Formula; Case; Functional; Remark; Closest Co(ads)–Si(surf) contact [Å]; Shortest bond between an Co atom of the adsorbate and an Co atom of the surface [Å]; Closest C(ads)–Co(surf) contact [Å]; r_max(Co–C), adsorbate-internal bonds [Å]; Length of the longest C-C bond within the adsorbed species [Å]; r_max(C–O), adsorbate-internal bonds [Å]
CoCp(CO)2 adsorbed on Co/Si-terminated CoSi(100) precovered with 2.6 N(CH3)2 per nm²; 1.56 nm² cell; rev-vdW-DF2; an adsorbed state may be short-lived; 2.40; 2.61; 1.78; 2.16; 1.45; 1.19